Computed values

Within MACE-MPA-0+D3(BJ) (machine-learned potential), ordered Hf0.5Zr0.5Br3Cl (P1, #1) is found to have a bulk modulus B of 12 GPa.
CdGeN2 (P3m1) was studied in DFT-PBEsol, where its bulk modulus B equals 129 GPa.
ordered Hg0.4Zn0.6S0.8Se0.2 (R3m, #160) was studied in DFT-PBEsol, where its bulk modulus B equals 66 GPa.
Nb3Cd (Pm-3n, #223) was studied in DFT-PBEsol, where its bulk modulus B equals 168 GPa.
Within DFT-r2SCAN, zinc-blende CdS is found to have a bulk modulus B of 61 GPa. In experiments on CdS (P63mc), the bulk modulus is 64.3 GPa.
Within DFT-PBEsol, In2AlGaSn8P4 (P-6m2) is found to have a bulk modulus B of 55 GPa.
Within PET-OMAD-S (machine-learned potential), In8AlGa3P12 (P1, #1) is found to have a bulk modulus B of 69 GPa.
Within PBE+D3(BJ), MgZnAsCl (P3m1, #156) is found to have a bulk modulus B of 30 GPa.
RbKHgO2 (Cmcm, #63) was studied in MACE-MPA-0 (machine-learned potential), where its bulk modulus B equals 30 GPa.
NiCu4 (R-3m, #166) was studied in EAM (force field), where its bulk modulus B equals 145 GPa.
HfTiSi4 (F222) was studied in MACE-MPA-0 (machine-learned potential), where its bulk modulus B equals 154 GPa.
Within DFT (LDA), InSb is found to have a bulk modulus B of 48 GPa. In experiments on it, the bulk modulus is 46.9 GPa (298 K, from single-crystal elastic constants).
ordered Ge2Sn0.5Si0.5N4 (R3m, #160) was studied in DFT-PBE, where its bulk modulus B equals 211 GPa.
Within MACE-MPA-0 (machine-learned potential), FeCoB (Ima2, #46) is found to have a bulk modulus B of 239 GPa.
Al2B3As2P3 (Cm, #8) was studied in PET-MAD-S 1.6+D3(BJ) (machine-learned potential), where its bulk modulus B equals 107 GPa.
HfSnS2Se2 (P2/m, #10) was studied in SevenNet-0+D3(BJ) (machine-learned potential), where its bulk modulus B equals 34 GPa.
Co2TiSnO6 (R3, #146) was studied in MACE-MPA-0 (machine-learned potential), where its bulk modulus B equals 163 GPa.
W2Co3Ir (R-3m, #166) was studied in PET-OMat-S (machine-learned potential), where its bulk modulus B equals 254 GPa.
Ga7AsP3Sb3 (R3, #146) was studied in PET-OMAD-S (machine-learned potential), where its bulk modulus B equals 62 GPa.
Within PET-OMat-S (machine-learned potential), In3Ga3AsSb5 (Cm, #8) is found to have a bulk modulus B of 41 GPa.
Within MACE-MPA-0 (machine-learned potential), TiNiGeSi (Pmn21) is found to have a bulk modulus B of 140 GPa.
Within PET-OMAD-S+D3(BJ) (machine-learned potential), Ir2SbAsS2 (P21, #4) is found to have a bulk modulus B of 170 GPa.
Within DFT-PBE, B1 NaBr is found to have a bulk modulus B of 19 GPa. Experimentally, NaBr (Fm-3m) has a bulk modulus of 19.6 GPa (298 K, compressibility).
Hf2ZrN2 (P2/m, #10) was studied in PET-MAD-S 1.6 (machine-learned potential), where its bulk modulus B equals 174 GPa.
CoNiB2 (Amm2, #38) was studied in PET-OMat-S (machine-learned potential), where its bulk modulus B equals 276 GPa.
Within PET-MAD-S 1.6 (machine-learned potential), SrHfRu4Si4 (C2/m, #12) is found to have a bulk modulus B of 151 GPa.
Within MACE-MPA-0 (machine-learned potential), Ni2GaBi (Pmn21) is found to have a bulk modulus B of 87 GPa.
Within DFT-PBE, In3AlSb4 (Cm) is found to have a bulk modulus B of 39 GPa.
Within PET-OMAD-S (machine-learned potential), Li3LaAg4 (Im-3m, #229) is found to have a bulk modulus B of 38 GPa.
Sr4H7F (P-43m, #215) was studied in PET-MAD-S 1.6 (machine-learned potential), where its bulk modulus B equals 39 GPa.
Within MACE-MPA-0+D3(BJ) (machine-learned potential), ordered Mg0.5Cd0.5In2O4 (F-43m, #216) is found to have a bulk modulus B of 132 GPa.
HfZr3N4 (Pm-3m) was studied in DFT-PBE, where its bulk modulus B equals 256 GPa.